First-principles data

| Crystal | Symmetry | System | Functional | Remark | Result |
|---|---|---|---|---|---|
| amorphous In-Ga-Zn oxide (In:Ga:Zn = 3:1:2) | - | O atom (bonded to 3 In and 1 Ga; 3.18 Å from the defect) at interstitial H (charge -1; as H on metal; nearest metals In at 1.7 Å, Ga at 2.9 Å, In at 3.0 Å, In at 3.4 Å and In at 3.4 Å) | LAK on r2SCAN geometries | such values missed their lab check; a learned potential made the glass; usually not the lowest form at this charge | electric quadrupole coupling constant C_Q of the O-17 nucleus -2.80 MHz |
| I* on Al/Rh-terminated RhAl(110) | - | - | RPBE//rev-vdW-DF2 | the same calculation in rev-vdW-DF2 missed its lab check on binding energies | harmonic free energy of adsorption at 10 Pa and 200 °C -1.55 eV; harmonic free energy of adsorption at 10 Pa and 300 °C -1.34 eV; harmonic free energy of adsorption at 10 Pa and 400 °C -1.14 eV |
| low-density a-InGaZnO$_4$ (ρ = 5.24 g/cm³) | - | O atom (bonded to 2 In, 1 Ga and 1 Zn; 2.70 Å from the defect) at interstitial H (charge -1; as a hydroxyl; nearest metals Ga at 2.4 Å, Zn at 2.5 Å, Zn at 2.5 Å, In at 2.6 Å and In at 3.1 Å) | DFT (r2SCAN) | such values missed their lab check; a learned potential made the glass; metals trap two of the electrons, and in HSE06 such forms are almost never as stable as charge +1; includes a lasting rearrangement of the glass | electric quadrupole coupling constant C_Q of the O-17 nucleus -3.20 MHz; EFG asymmetry parameter η 0.34 |
| the gas-phase dissociative electron attachment e⁻ + AlMe2(CH2tBu) → AlMe2⁻ + CH2tBu | - | - | r2SCAN-D4//ωB97X-D3(BJ) | not checked against measurements | E$_{th}$ (thermochemical, 0 K) 2.36 eV |
| grain boundary self-diffusion along the (10$\bar{1}$2)[1$\bar{2}$10] symmetric tilt boundary in hcp Ru | - | - | DFT (r2SCAN) | this method missed its lab check; may depend on the cell's width | minimum activation energy over directions, referenced to bulk diffusion -1.62 eV |
| (2×1)-reconstructed Si(100) surface with one Si–OH and one Si–H per dimer, all Si–OH on the same side of the row | - | O atom (bonded to C and Hf; accepting an H bond from O; one of 4 alike) of intact adsorbed Hf(OMe)4, adsorbate coverage of 0.85 per nm² | PBEsol ΔSCF on r2SCAN+rVV10 geometries | not checked against measurements | O 1s core-electron binding energy shift (ΔCEBE) relative to O bonded to both C and Hf in gas-phase tetramethoxyhafnium -0.95 eV |
| bare copper(111) | - | reaction [CO2]H* + RuO4 → [CO2]ORuO2(OH)* at a full inhibitor layer of HCOOH (bound by HCOOH → CHO2* + ½ H2; 6.7 per nm²), slab cell with a surface area of 1.48 nm² | r2SCAN+rVV10 | not checked against measurements | apparent activation energy relative to the separated reactants -0.35 eV; activation barrier from the adsorbed state 1.24 eV; energy change of reaction from isolated reactants to adsorbed products -1.93 eV |
| clean (110) surface of molybdenum | - | surface Mo atom (bonded to 2 H and 10 Mo, and to Si of the adsorbate; 0.1 Å above the adsorbate-free surface's top heavy atom) beside reacted trisilylamine (split into H7NSi3 (on Mo) and 2 × H (on Mo)), adsorbate coverage of 0.89 per nm² | r2SCAN ΔSCF on r2SCAN+rVV10 geometries | its lab check passed, but had no case like this; other products may be lower | E$_B$(Mo 3d5/2) (E$_F$ = 0, calibrated to one experimental line) 227.78 eV; molybdenum 3d5/2 core-electron binding energy shift (ΔCEBE) from the same level in the substrate -0.11 eV; initial-state Mo 3d5/2 chemical shift referenced to the substrate signal -0.07 eV; ΔBE_final(Mo 3d5/2) vs. substrate peak -0.04 eV |
| calcium monosilicide | Cmcm | Ca self-interstitial | RPBE + dilute-defect thermodynamics | not checked against measurements | effective defect formation energy in the stoichiometric compound at low temperature 3.78 eV |
| bare Si0.5Ge0.5(100), with buckled dimers (p(2×2)) versus amorphous SiO2 with 4.1 OH per nm² | - | initial uptake of SiH3Cl with no inhibitor, precursor at 10 Pa | transition-state theory on r2SCAN+rVV10 (no better than guessing on published processes) | this method missed its lab check on sticking probabilities; first steps on ideal surfaces, not a film's selectivity; one patch of a glass that a learned potential made; the limits are for a further step that takes 1 s or no time; the slab has a lower form; this approach missed its lab check on selectivity; uptake on bare SiGe may be too low | lower bound of the base-10 logarithm of the relative uptake rate on bare SiGe versus SiO$_2$ at 400 °C 5.0; lower bound of the base-10 logarithm of the relative uptake rate on bare SiGe versus SiO$_2$ at 500 °C 3.1; lower bound of the base-10 logarithm of the relative uptake rate on bare SiGe versus SiO$_2$ at 600 °C 1.4; upper bound on log10 of the uptake rate ratio of bare SiGe to SiO$_2$ at 400 °C 7.8; upper bound on log10 of the uptake rate ratio of bare SiGe to SiO$_2$ at 500 °C 7.2; upper bound on log10 of the uptake rate ratio of bare SiGe to SiO$_2$ at 600 °C 6.8 |
| amorphous GaZnO_x (Ga/Zn = 2/1) | - | H atom (neighbours Zn at 1.68 Å (which has 3 O); nearest O at 2.55 and 2.87 Å) with the most spin in its sphere at interstitial H (charge 0; as H on metal; nearest metals Zn at 1.7 Å, Zn at 2.8 Å, Ga at 3.2 Å, Ga at 3.3 Å and Ga at 3.4 Å) | DFT (r2SCAN) | a learned potential made the glass; this form is never the stable one in HSE06 | isotropic ¹H HFCC 968 MHz; principal ¹H hyperfine coupling constant of least magnitude 966 MHz; intermediate-magnitude principal value of the ¹H hyperfine tensor 969 MHz; ¹H hyperfine interaction along the principal axis of strongest coupling 970 MHz |
| gaseous MeNO2 | - | name: nitromethane | binary-encounter-Bethe (BEB) theory on Hartree-Fock orbitals with an ωB97M-V threshold | not checked against measurements | electron-impact TICS at 12 eV 0.0334 Å²; electron-impact TICS at 15 eV 0.349 Å²; electron-impact TICS at 20 eV 1.27 Å²; electron-impact TICS at 30 eV 3.33 Å²; electron-impact TICS at 50 eV 5.53 Å²; electron-impact TICS at 70 eV 6.33 Å² |
| bare tungsten(110) | - | reaction C2H5S* → C2H5* + S* at a full inhibitor layer of ethanethiol (bound by EtSH → C2H5S* + ½ H2; 6.1 per nm²), slab cell with a surface area of 1.48 nm² | transition-state theory on rev-vdW-DF2//r2SCAN+rVV10 | r2SCAN+rVV10 missed its lab check on layers' densities and losses; other bonds change too; the products may lie far above their lowest places | log10 of the backward rate constant (s⁻¹) at 250 °C 5.4 |
| aluminum- and cerium-doped Pca2_1 ZrO$_2$ with the two dopants on 6.25% and 3.12% of the cation sites respectively and 1.56% of the O sites vacant for charge compensation | - | 0 GPa, Zr$_{29}$Al$_2$CeO$_{63}$ quasirandom supercell, single configuration | DFT-PBEsol | not checked against measurements | lattice parameter a 5.250 Å; unit-cell parameter b 5.047 Å; unit-cell edge c 5.059 Å |
| amorphous SiO$_2$ with 4.1 OH/nm² | - | reaction O-H* + HfCpCl3 → O-Hf(C5H5)Cl2* + HCl (HfCpCl3 = trichloro(cyclopentadienyl)hafnium) at a full inhibitor layer of acetic acid (bound by AcOH + OH* → C2H3O2* + H2O; 3.4 per nm²), less one molecule per cell,, slab cell with a surface area of 1.45 nm² | optB88-vdW//r2SCAN+rVV10 | not checked against measurements; one patch of a glass that a learned potential made; the slab has a lower form | apparent activation energy relative to the separated reactants -0.47 eV; activation barrier from the adsorbed state 0.55 eV; transition-state energy difference between the inhibited and uninhibited surfaces (inhibited − uninhibited, each at its best site) 0.07 eV; energy change of reaction from isolated reactants to adsorbed products -0.65 eV; energy of the separated products relative to the separated reactants -0.29 eV |
| bare cobalt(0001) | - | reaction BuPO3H2 → C4H10O3P* + H* (by C-H scission; BuPO3H2 = butylphosphonic acid), slab cell with a surface area of 1.47 nm² | optB88-vdW//r2SCAN+rVV10 | not checked against measurements | energy change of reaction from isolated reactants to adsorbed products -0.88 eV |